| formula | symmetry | case | functional | d_NN(Gd–O) at q = +1 [angstrom] | Gd off-site displacement, q = +1 [angstrom] | d_NN(Gd–O) at q = -1 [angstrom] | Gd off-site displacement, q = -1 [angstrom] |
|---|---|---|---|---|---|---|---|
| HfZrO4 | Cmmm | gadolinium atom occupying a hafnium lattice site (Gd(Hf)) | HSE | 2.14 | 0.50 | 2.23 | 0.01 |